First-principles data

formula & space group & functional & DOS at the Fermi level [per eV per atom] \\
\hline
Sc8IrZn2 & C2/m & r2SCAN meta-GGA & 0.61 \\
La3IrPt2Ga3 & P-62m & r2SCAN meta-GGA & 0.51 \\
Sc2Fe5CoB2 & P4/mbm & r2SCAN meta-GGA & 0.69 \\
La3Au4Zn4 & Immm & r2SCAN meta-GGA & 0.67 \\
Hf6RuTe2 & P-62m & r2SCAN meta-GGA & 0.50 \\
MgIn9Bi2 & P4/mmm & r2SCAN meta-GGA & 0.44 \\
LaV2Fe9 & R-3m & r2SCAN meta-GGA & 0.74 \\
Ba2AuUS5 & Cmc21 & r2SCAN+rVV10 & 0.35 \\
Sr2AgAu6Al & C2/m & r2SCAN meta-GGA & 0.32 \\
BaAu5 & R32 & r2SCAN meta-GGA & 0.27 \\
Ba2Ga3Al4Sn & P-4m2 & r2SCAN meta-GGA & 0.23 \\
Li13In3 & Fd-3m & r2SCAN meta-GGA & 0.15 \\
HfIrAl2 & Cmcm & r2SCAN meta-GGA & 0.40 \\
CaInAl & Pnma & r2SCAN meta-GGA & 0.30 \\
Ca2Pt3ZnGa4 & P-4m2 & r2SCAN meta-GGA & 0.45 \\
CaLa2Mg & P4/mmm & r2SCAN meta-GGA & 0.96 \\
Pt3Al2 & P-3m1 & r2SCAN meta-GGA & 0.60 \\
Ba3Ga2GeSi & Imm2 & r2SCAN meta-GGA & 0.34 \\
DyCr2Ge2 & I4/mmm & r2SCAN meta-GGA & 0.41 \\
PdPt2Cu6 & R-3m & r2SCAN meta-GGA & 0.37 \\
La6In2ON & Fm-3m & r2SCAN+rVV10 & 0.40 \\
Zr3Pd2 & P4/mbm & r2SCAN meta-GGA & 0.89 \\
Nb2NiIr5 & Amm2 & r2SCAN meta-GGA & 0.51 \\
HfMnAu4 & C2/m & r2SCAN meta-GGA & 0.32 \\